Formula, Symmetry, Case, Theory, Remark, Result
cubic scandium oxide, "Ia-3, #206", "hydrogen interstitial, charge -1, C3 symmetry, local vibrational mode: the 2nd highest of 2", HSE06 at r2SCAN's lattice, -, "harmonic wavenumber (80-site cell, one k-point) 949 cm-1"
"diamond(100)-(2×1), with one H on each dimer atom, after replacing 7.9 H per nm² by Cl", -, "reaction H(surface) + HCl(g) → Cl(surface) + H2(g), in-plane supercell area: 1.01 nm2", rev-vdW-DF2//r2SCAN+rVV10, r2SCAN+rVV10 missed its lab check on metals, mean reaction energy (from zero up to this coverage) 0.67 eV; mean reaction energy (from 4.0 per nm² up to this coverage) 0.79 eV
amorphous InGaO_x (In/Ga = 2/1), -, "O atom (neighbours Ga at 1.90 Å (which has 5 O), In at 2.13 Å (5 O), In at 2.23 Å (6 O), In at 2.52 Å (7 O)), melt-quench model no. 7, without defects, 1 eV smearing, energy calibration from the experimental ZnO peak position", LAK with a full core hole on r2SCAN geometries, not checked against measurements; a learned potential made the glass, peak cross-section of the O K-edge absorption (1st of 3 peaks) 1.01 Mb; peak cross-section of the O K-edge absorption (2nd of 3 peaks) 0.69 Mb; peak cross-section of the O K-edge absorption (3rd of 3 peaks) 0.63 Mb
rearranged amorphous SiO₂ with F, -, "one impact of a neutral 25 eV Ar atom, incident along the normal, aimed at a point 0.1 Å from the highest atom, which is F, on a line that passes 0.10 Å from F 0.8 Å above the top and 1.02 Å from Si 0.4 Å below the top, slab at 0 K", r2SCAN molecular dynamics, "not checked against measurements; the slab is thin for this impact; one trajectory, not a mean; a learned potential made the glass", exit angle of the reflected Ar (from the normal) 45 degrees; scattering angle of the reflected Ar (from its incident direction) 135 degrees
amorphous In-Ga-Zn oxide (In:Ga:Zn = 4:2:3), -, "In atom (bonded to 6 O; 3.83 Å from the defect) at an O vacancy with one H 3.4 Å away (charge -1; as H on metal; the missing O was bonded to 1 In, 1 Ga and 2 Zn; the metals nearest to the vacant site are In at 1.4 Å, In at 2.1 Å, In at 2.1 Å, Zn at 3.0 Å and Ga at 3.4 Å)", LAK on r2SCAN geometries, "such values missed their lab check, which had only other elements; a learned potential made the glass; metals trap two of the electrons, and in HSE06 such forms are almost never as stable as charge +1", quadrupole coupling C_Q of ¹¹⁵In -271 MHz
Al₂SiO₅ glass, -, "reaction Si-O + H2 → Si-H + H-O of one molecule with one Si-O bond, at one 1.57 Å bond between the attacked Si (bonded to 4 O) and the leaving O (bonded to 1 Si and 1 Al, bond angle 121°), selected for its low transition state", r2SCAN on r2SCAN+rVV10 geometries, the same calculation in r2SCAN+rVV10 missed its lab check on reaction energies; a learned potential made the glass; the search is unsure in glasses with a metal; the attacked bond doesn't fully break, "reaction energy (from the free gas and the empty glass, negative if favourable) 1.06 eV"
decomposition of surface-bound HCOOH to surface-bound COOH and H on Mo(110) with 10.7 coadsorbed CO per nm², -, periodic surface cell of 1.12 square nanometres, RPBE//rev-vdW-DF2, not checked against measurements, reaction energy (each species adsorbed separately) 0.13 eV
the transition state of the gas-phase ligand exchange SiHCl2CH2CH3 + Zn(C2H5)2 → SiHCl(CH2CH3)2 + Zn(C2H5)Cl, -, singlet path, ωB97X-D3(BJ), -, magnitude of the imaginary frequency 206 cm-1; Si-Zn distance (additional bond between the two reactants) 2.68 Å; Si-Zn Mayer bond order (additional bond between the two reactants) 0.12; Cl-Zn distance (additional bond between the two reactants) 2.57 Å; Cl-Zn Mayer bond order (additional bond between the two reactants) 0.27; total Hirshfeld charge on the first reactant's atoms -0.09 e
wurtzite gallium nitride, -, "calcium–beryllium complex (Ca_{Ga}–Beᵢ), charge +1, C1 but nearly Cs symmetry, local vibrational mode: the 7th highest of 9 found about its light atoms, mostly of atoms other than the defect's Be, in a phonon gap", r2SCAN, "its lab check passed, but had no case like this; further local modes may be missing", harmonic wavenumber 500 cm-1
monoclinic gallium oxide, -, "calcium–vacancy complex (Ca_{Ga}–V_{O}), mean bond lengths 1.91 Å to the 3 Ga neighbours of the O site and 2.00 Å to the 6 O neighbours of the Ga site, net magnetization 1 μB at charge +2 and 0 μB at charge +1, metastable configuration of charge +2", HISS + one-dimensional multiphonon theory with HSE06 coupling, "the host also self-traps holes; the repulsion is overstated; such values missed their lab check badly, and real capture can be far faster", direct multiphonon capture cross-section at 300 K (hole capture at charge +1) 1.2e-19 cm²
monoclinic hafnium oxide, -, "magnesium–titanium complex (Mg_{Hf}–Ti_{Hf}), total spin moment of 0 μB in the 0 charge state and 1 μB in the -1 charge state, with a metastable structure in the -1 charge state", r2SCAN, one charge is never the lowest (negative U); such values missed their lab check, "relaxation energy (charge -1, from the geometry of charge 0) 3.15 eV"
corundum (alumina), -, "carbon–zinc complex (C_{Al}–Zn_{Al}), charge -1, spin 1/2, about C1 symmetry, nucleus: C with 3 O at 1.36 to 1.40 Å, part of the defect and with the most spin", HSE06, -, isotropic ¹³C hyperfine coupling a 379 MHz; axial ¹³C hyperfine coupling b (A∥ = a + 2b) 79.7 MHz; net spin on the atom (in its Voronoi cell) 0.673 electrons; net s spin on the atom (in its PAW sphere) 0.062 electrons; net p spin on the atom (in its PAW sphere) 0.395 electrons
polar orthorhombic (Pca21) Hf0.5Zr0.5O2 with Y on 12.5% of the cation sites and compensating vacancies on 3.12% of the O sites, -, "(001) film at +2% biaxial strain, one quasi-random Hf14Zr14Y4O62 cell, uniform polarization reversal with oxygen crossing the cation planes, through Pbcm", HSE06 on r2SCAN+rVV10 geometries, -, computed band gap (at the transition state) 4.70 eV
antipolar orthorhombic (Pbca) Hf0.5Zr0.5O2 with Ge on 6.25% of the cation sites and Ce on 6.25% of the cation sites, -, "stress-free, one quasi-random Hf14Zr14Ge2Ce2O64 cell", HSE06 on r2SCAN+rVV10 geometries, not checked against measurements, energy relative to the polar Pca21 phase 21.7 meV per formula unit
the reaction Al(dmap)(CH3)2* → Al(CH3)2* + dmap* on Al/Ni-terminated NiAl(110) precovered with 2.4 dmap per nm², -, "1.64 nm² cell, dmap: 1-dimethylamino-2-propoxide", r2SCAN+rVV10//rev-vdW-DF2, "the same calculation in rev-vdW-DF2 missed its lab check on clean surfaces' barriers; the layer has a lower arrangement that the search missed; the layer rearranges into a higher form than its reference, and a lower one may exist; it binds differently on the clean surface", "energy of the transition state less that on the clean surface, both relative to the gas 1.34 eV"
porous organosilicate glass (SiCOH) with a CH3:Si ratio of 2:3 (Si₂₇C₁₈O₄₅H₅₄ model), -, "reaction Si-CH3 + H2S → Si-SH + CH4 of one molecule with one Si-CH3 bond, scissile bond of 1.84 Å chosen to give a low-energy product, attacked Si center bearing 3 O and 1 C, departing C bearing 3 H and 1 Si, angled 109°, 111° and 113° from that bond", r2SCAN on r2SCAN+rVV10 geometries, not checked against measurements; the glass is a bond-switching model, energy of the molecule beside the bond before it reacts (relative to the free gas and the empty glass) -0.17 eV